DFT results

ZrCuSiAs (P4/nmm, no. 129), (100) facet, 3.6 Å thick layer | r2SCAN | surface formation energy: 1.49 J m-2
CoPtAgAl (F4̄3m, no. 216), (110) facet, 4.3 Å thick layer | PBEsol | spin polarisation near the Fermi level: -58.63 %
coesite (SiO2) (C2/c) | HSE06@PBE | calculated widest gap in the density of states around EF: 7.429 eV | calculated ε(lowest unoccupied) − ε(highest occupied): 7.429 eV; vs expt.: SiO2 (phase not stated): band gap 9.0 eV (300 K)
TlCuZrN2 (P-4m2), neutral Cu vacancy, 40-atom cell | PBEsol | mean radial shift ⟨Δr⟩ of the defect's first neighbours (negative if inward): 0.097 Å | maximum host-atom displacement: 0.210 Å
AlIn₅PAs₅ (Pm, no. 6) | HSEsol | calculated energy gap: 0.70 eV
In2GaAs2Sb (P3m1), neutral In vacancy (next to 3 As and 1 Sb), 24-atom cell, from the pure elements | RPBE | ΔEf: 2.70 eV
TiHf₂NbO₈ (C2/m, no. 12) | LDA (remark: doubtful) | density of states N(E) averaged over approximately EF ± 0.4 eV: 0.341 states/eV per atom
TaNbV₂O₁₀ (Pm, no. 6) | MACE-MPA-0 (machine-learned potential) (remark: doubtful: it relaxed to a cell whose proportions differ from the given one's by over 8%) | frequency of the highest optical mode at Γ in the computed cell: 921.4 cm-1
ordered Ga₀.₅Al₀.₅ (C2/m, no. 12), (100) facet, 4.7 Å thick layer | r2SCAN (remark: doubtful: it includes the strain energy of another functional's geometry) | surface formation energy: 0.65 J m-2
CZTSe (I4̄2m, no. 121) | PBE+D3 | calculated widest gap in the density of states around EF: 0.245 eV | calculated ε(lowest unoccupied) − ε(highest occupied): 0.000 eV; vs expt.: Cu2ZnSnSe4 (kesterite): band gap 1.0 eV (direct)
ScInAl₂N₄ (I4̄, no. 82), lead at the indium position (Pb_In), substituted fraction x = 1/4 | r2SCAN (remark: doubtful) | net μ_spin per cell: 0.374 Bohr magnetons | maximum local spin moment: 0.059 Bohr magnetons
ZrMoS₄ (Pmmn, no. 59) | MACE-MPA-0 (machine-learned potential) (remark: doubtful: it includes the strain energy of another functional's geometry) | enthalpy of formation: -1.01 eV/atom
Pt₂SSe₂Te (Cm, no. 8) | PBE | average volume per atom: 22.2 A^3/atom
CaMgWMoO₈ (I4̄, no. 82) | PBE (remark: doubtful: the cell and its end members may not have kept one structure) | mixing enthalpy with respect to C2 Ca₂WMoO₈ and C2 Mg₂WMoO₈: 45.30 meV atom⁻¹
H₂NiO₂ (P3̄m1, no. 164), nitrogen at the oxygen position (N_O), +0.75% equibiaxial strain parallel to (0001), N doping level 5.56% | rev-vdW-DF2 | lattice parameter a: 3.166 Å | lattice parameter c: 4.433 Å | d_avg (doped site to nearest atom): 1.033 Å | relative change in volume per atom: 0.371 %
ε-Ti2N (P42/mnm), (001) surface, 7.5 Å film | rVV10 | calculated energy gap: 0.00 eV
GeBi₂Sb₂Te₇ (P3m1, no. 156), hafnium at the antimony position (Hf_Sb) (site 1 of 2), substituted fraction x = 1/6 | rVV10 (remark: doubtful) | substitutional energy: -0.84 eV
indium nitride, (101̄0) facet, 9.2 Å thick layer | PBEsol | CBM depth below vacuum: 4.85 eV; vs expt.: InN (P63mc): electron affinity 5.8 eV (approximate)
In₅GaAs₃P₃ (Pm, no. 6) | LDA | mixing enthalpy with respect to Pm In₅GaP₆ and Pm In₅GaAs₆: 5.505 meV atom⁻¹
NiCoO₂ (R3̄m, no. 166), copper at the cobalt position (Cu_Co), substituted fraction x = 1/7 | LDA | density of states N(E) averaged over approximately EF ± 0.4 eV: 0.810 states/eV per atom | net μ_spin per cell: 0.008 Bohr magnetons | maximum local spin moment: 0.004 Bohr magnetons
GaAlNAs (P3m1), neutral H interstitial, 36-atom cell | PBE | density of states N(E) averaged over approximately EF ± 0.4 eV: 0.153 states/eV per atom
NiNbO₄ (P2/c, no. 13), (001) facet, 9.9 Å thick layer | r2SCAN+rVV10 | maximum local spin moment: 0.856 Bohr magnetons
zinc telluride (P6₃mc, no. 186), neutral zinc-on-tellurium antisite (Zn_Te) (site 1 of 2), 32-atom supercell, Te-rich conditions | PBE (remark: doubtful: it includes the strain energy of another functional's geometry) | ΔEf: 3.80 eV
NiCuZn2 (Pmmm), (110) surface, 8.3 Å film | PET-OMat-S (machine-learned potential) | surface formation energy: 1.22 J m-2
NaScHgCd (P4mm), (110) surface, 4.9 Å film | revPBE | WF: 2.00 eV
Sn2Ge3Si3 (P3m1), Al substituting for Si (site 3 of 3), 16.7% Al | r2SCAN | density of states N(E) averaged over approximately EF ± 0.4 eV: 0.102 states/eV per atom
hexagonal gallium(II) sulfide, ultrathin sheet, 4-layer | revPBE+D3(BJ) | CBM depth below vacuum: 3.78 eV
CaF2 (Fm-3m), neutral F vacancy, 48-atom cell, F-rich | PBEsol | ΔEf: 6.62 eV
zirconia (P4₂/nmc, no. 137), (100) facet, 5.4 Å thick layer | PBEsol | ⟨dNN⟩: 2.065 Å | slab thickness d between the centres of the outermost atoms: 3.807 Å | shortest nearest-neighbor distance: 2.041 Å
HfZr₂TaS₈, yttrium at the zirconium position (Y_Zr) (site 1 of 2) in a sheet, substituted fraction x = 1/4 | PBE (remark: doubtful: it includes the strain energy of another functional's geometry) | substitutional energy: -0.53 eV
baddeleyite-type titanium dioxide, (100) facet, 9.4 Å thick layer | HSEsol | VBM depth below vacuum: 8.70 eV; vs expt.: TiO2 (phase not stated): ionisation energy 7.3 eV
orthorhombic iridium monosilicide, (001) facet, 6.3 Å thick layer | PBE | ⟨dNN⟩: 2.384 Å | slab thickness d between the centres of the outermost atoms: 5.237 Å | shortest nearest-neighbor distance: 2.375 Å